Crystal; Symmetry; System; Functional; Remark; Result
Bi₃S₃O₂; I4/mmm; uniaxially strained by +3% along [100]; rVV10; -; "strain energy Es 5.208 meV/atom; uniaxial tensile stress (negative in compression) 2.586 GPa"
Ir₃Rb₂CsS₆; Cm; ε_biax = +2% in the (001) plane; PET-MAD-S 1.6+D3(BJ) (machine-learned potential); -; "strain energy Es 8.735 meV/atom; average in-plane stress (tensile positive) 3.213 GPa"
ScGaAlN3; P3m1; +1.5% biaxial strain in the (0001) plane; r2SCAN; -; "strain energy Es 7.613 meV/atom; average in-plane stress (tensile positive) 8.356 GPa"
rock-salt PbSe; Fm-3m; -2.4% biaxial strain in the (110) plane; PET-OMAD-S (machine-learned potential); -; "strain energy Es 8.895 meV/atom; average in-plane stress (tensile positive) -2.178 GPa"
Sr3Ag2Mg2P4; P-3m1; -2% biaxial strain in the (10-10) plane; PET-OMAD-S (machine-learned potential); -; "strain energy Es 6.671 meV/atom; average in-plane stress (tensile positive) -2.434 GPa"
quartz (SiO₂); P3₂21; [11̄00]–[0001] shear strain: +2.25%; rigid-ion Morse (force field); -; "strain energy Es 1.012 meV/atom; τ 1.145 GPa"
Sr2CN2F2; P-3m1; +0.5% uniaxial strain along [1-100]; WC; -; "strain energy Es 0.080 meV/atom; uniaxial tensile stress (negative in compression) 0.349 GPa"
SnCs₂Cl₂I₂; I4/mmm; ε_biax = +0.8% in the (100) plane; r2SCAN; -; "strain energy Es 0.554 meV/atom; average in-plane stress (tensile positive) 0.253 GPa"
ordered Ga₀.₇₅Al₀.₂₅Sb; Amm2; under uniaxial strain of +2.4% in the [001] direction, other dimensions fixed; SOGGA; -; "strain energy Es 3.948 meV/atom; uniaxial tensile stress (negative in compression) 1.939 GPa"
ordered Mg₀.₅Zn₀.₅O; R3m; ε_biax = +1.2% in the (101̄0) plane; r2SCAN; -; "strain energy Es 2.068 meV/atom; average in-plane stress (tensile positive) 2.414 GPa"
Mg₃N₂; P6₃/mmc; +3% (0001) biaxial strain, out-of-plane dimension fixed; PBEsol; -; "strain energy Es 19.44 meV/atom; average in-plane stress (tensile positive) 7.785 GPa"
ordered Cd₀.₅Hg₀.₅Se₀.₅Te₀.₅; Pm; uniaxially strained by -0.8% along [001]; MACE-MPA-0 (machine-learned potential); -; "strain energy Es 0.253 meV/atom; uniaxial tensile stress (negative in compression) -0.301 GPa"
ordered Cd₀.₅Zn₀.₅SiAs₂; I4̄; ε_biax = -1% in the (100) plane; PET-MAD-S 1.6 (machine-learned potential); -; "strain energy Es 1.497 meV/atom; average in-plane stress (tensile positive) -1.062 GPa"
NiCoLa₂O₆; R3̄; [112̄0]–[11̄00] shear strain: +1.2%; MACE-MPA-0 (machine-learned potential); -; "strain energy Es 0.284 meV/atom; τ 0.639 GPa"
wolframite TaInO₄; P2/c; [100]–[010] shear strain: +4.5%; PBEsol; -; "strain energy Es 5.461 meV/atom; τ 3.213 GPa"
MoCs₂O₂S₂; C2/c; ε_biax = -2.4% in the (001) plane; r2SCAN+D3(BJ); -; "strain energy Es 4.226 meV/atom; average in-plane stress (tensile positive) -1.068 GPa"
LiAg3I4; I-42m; +2% biaxial strain in the (001) plane; r2SCAN; -; "strain energy Es 1.174 meV/atom; average in-plane stress (tensile positive) 0.265 GPa"
ordered In₀.₆Ga₀.₄P₀.₆As₀.₄; Imm2; ε_biax = +1% in the (001) plane; MACE-MPA-0+D3(BJ) (machine-learned potential); -; "strain energy Es 1.189 meV/atom; average in-plane stress (tensile positive) 0.755 GPa"
delafossite InAgO₂; R3̄m; +1.6% (112̄0) biaxial strain, out-of-plane dimension fixed; PBEsol+D3(BJ); -; "strain energy Es 7.773 meV/atom; average in-plane stress (tensile positive) 5.053 GPa"
rocksaline MoMgN₂; -; ε_biax = -3% in the (101̄0) plane; AM05; -; "strain energy Es 33.07 meV/atom; average in-plane stress (tensile positive) -19.30 GPa"
ordered SnS₀.₄Se₀.₄Te₀.₂; R3m; ε_biax = +2.4% in the (101̄0) plane; PBEsol; -; "strain energy Es 7.603 meV/atom; average in-plane stress (tensile positive) 1.928 GPa"
AlInN2; P-4m2; +3% uniaxial strain along [100], other dimensions held; r2SCAN+D3(BJ); -; "strain energy Es 11.10 meV/atom; uniaxial tensile stress (negative in compression) 9.091 GPa"
MgTe; F-43m; -2% uniaxial strain along [110]; PET-OMAD-S (machine-learned potential); -; "strain energy Es 1.152 meV/atom; uniaxial tensile stress (negative in compression) -0.575 GPa"
VTlK₂Se₄; I4̄2m; under uniaxial strain of +2% in the [001] direction, other dimensions fixed; PET-OMat-S+D3(BJ) (machine-learned potential); -; "strain energy Es 1.886 meV/atom; uniaxial tensile stress (negative in compression) 0.997 GPa"
GaSb; -; [110]–[001] shear strain: +2.25%; PBEsol; -; "strain energy Es 1.699 meV/atom; τ 0.867 GPa"
awaruite (FeNi₃); -; ε_biax = +2.4% in the (001) plane; MACE-MPA-0 (machine-learned potential); -; "strain energy Es 10.34 meV/atom; average in-plane stress (tensile positive) 5.789 GPa"
ZnNaSeH; R3̄m; ε_biax = -1.5% in the (112̄0) plane; r2SCAN; -; "strain energy Es 1.799 meV/atom; average in-plane stress (tensile positive) -1.073 GPa"
tetradymite (Bi₂Te₂S); -; [112̄0]–[0001] shear strain: +2.4%; r2SCAN+rVV10; -; "strain energy Es 0.915 meV/atom; τ 0.379 GPa"
FePt2Ni; P4/mmm; +1% biaxial strain in the (001) plane, other dimensions held; PET-OMat-S (machine-learned potential); -; "strain energy Es 3.389 meV/atom; average in-plane stress (tensile positive) 4.019 GPa"
AlBAs₂; P4̄m2; +1% (001) biaxial strain, out-of-plane dimension fixed; PET-OMAD-S+D3(BJ) (machine-learned potential); -; "strain energy Es 2.216 meV/atom; average in-plane stress (tensile positive) 1.982 GPa"
ordered Mg₀.₅Hg₀.₅O; R3̄m; uniaxially strained by +2% along [11̄00]; PBEsol; -; "strain energy Es 1.807 meV/atom; uniaxial tensile stress (negative in compression) 2.394 GPa"
AtCl3; Cmc21; +3.6% shear strain between [100] and [001]; rVV10; doubtful: it relaxed to a cell whose proportions differ from the given one's by over 8%; "strain energy Es 0.572 meV/atom; τ 0.165 GPa"